Computed values

| crystal | symmetry | case | theory | remark | result | measured |
|---|---|---|---|---|---|---|
| Pb$_{5}$SnTe$_{6}$ | P$\bar{3}$m1 | - | vdW-DF-cx | - | magnetic moment 0.00 Bohr magnetons per atom | - |
| Ba$_{4}$ScCrW$_{2}$O$_{12}$ | R$\bar{3}$m | - | SCAN | - | largest site-resolved magnetic moment 2.17 μB; saturation magnetic polarisation J$_{s}$ 0.04 T; modulus of the electron spin polarization P(E$_{F}$) 100 %; energy of the lowest non-ferromagnetic order relative to the ferromagnetic state 23 meV per magnetic atom | - |
| ordered Sn$_{0.8}$Si$_{0.2}$Te(112) surface | P1 | - | r²SCAN+rVV10 | - | surface energy 0.36 J m-2 | - |
| hexagonal Y2O2S | P-3m1 | (0001) surface | r²SCAN | - | surface energy 1.07 J m-2 | - |
| chromium(III) vanadate | Pmn2$_{1}$ | - | r²SCAN+U | - | magnetic moment 0.50 Bohr magnetons per atom | - |
| PO$_{2}$ | R3m | - | G0W0@r²SCAN | - | calculated minimum direct band gap (G0W0+SOC) 8.59 eV; calculated E$_{g}$,dir − E$_{g}$ (G0W0+SOC) 0.00 eV | - |
| Nb6IrSi | Pm-3 | (110) surface | r²SCAN | - | surface energy 2.63 J m-2 | - |
| BiMgAlS$_{4}$ | P4/nnc | - | r²SCAN | - | D$_{calc}$ 4.01 g/cm3; energy above the convex hull of competing phases 175 meV/atom; cohesive energy per atom 3.69 eV atom⁻¹ | - |
| SrTi$_{2}$O$_{5}$ | C2 | - | HSE06 | - | calculated E$_{g}$ 3.45 eV | - |
| In6ReO12 | R-3 | - | Meep, on r²SCAN with the gap of HSE06 | - | extinction ratio of the wire grid at 248 nm 20.0 dB; pass-axis transmittance of the wire grid at 248 nm 48 % | - |
| MgTaN$_{2}$(001) surface | I4$_{1}$/amd | - | r²SCAN | - | surface energy 1.34 J m-2 | - |
| chromous fluoride | Pbca | - | r²SCAN+U | - | formation energy -2.69 eV atom⁻¹ | CrF2 (P21/c): formation enthalpy = -779.9 kJ/mol (298 K) |
| KLuO2 | R-3m | (0001) surface | r²SCAN | - | surface energy 0.82 J m-2 | - |
| ordered Ga$_{0.75}$Al$_{0.25}$N | P6$_{3}$mc | - | r²SCAN | - | G-modulus 118 GPa; Young's modulus 296 GPa | - |
| GeAs$_{2}$Te$_{4}$ | R$\bar{3}$m | - | r²SCAN+D4 | - | D$_{calc}$ 6.29 g/cm3; energy above the convex hull of competing phases 32 meV/atom | density = 6.26 g/cm³ (trigonal, X-ray density) |
| Hf2CoCuSn2 | P-42c | - | r²SCAN | - | maximum directional lattice thermal conductivity at 300 K from the Boltzmann transport equation with r2SCAN 12.02 W/(m·K) | - |
| HgZn$_{2}$Be$_{7}$Te$_{10}$ | P$\bar{4}$m2 | - | r²SCAN+rVV10 | - | magnetic moment 0.00 Bohr magnetons per atom | - |
| titanium triselenide | P2$_{1}$/m | - | r²SCAN+rVV10 | - | mean atomic volume 21.8 Å³ per atom | - |
| BaScO3 | Pm-3m | - | r²SCAN | - | formation energy -3.05 eV atom⁻¹ | - |
| Ca$_{4}$HfTi$_{3}$Si$_{4}$O$_{20}$ | P$\bar{1}$ | - | PBE0 | - | magnetic moment 0.00 Bohr magnetons per atom | - |
| In$_{11}$HfSn$_{4}$O$_{24}$ | C2 | wavelength: 633, thickness: 10 | r²SCAN+rVV10, for the best-conducting or the mean polarisation | - | energy of the lowest-lying plasmon mode for the most conducting or the mean polarization 0.66 eV; photon energy at which the interband ε$_{2}$ reaches 1 for the best-conducting or the mean polarization 1.29 eV | - |
| WBSe$_{3}$ | R$\bar{3}$m | - | DD-r²SCANH with spin-orbit coupling | - | energy by which the lowest direct gap exceeds the band gap with the DD-r2SCANH functional 0.16 eV | - |
| VWReS6 | P63/m | - | r²SCAN+rVV10 | - | bulk elastic modulus 55 GPa | - |
| NdAl2C2 | P-3m1 | - | r²SCAN | 4f moments left out | magnetic moment 0.00 Bohr magnetons per atom | - |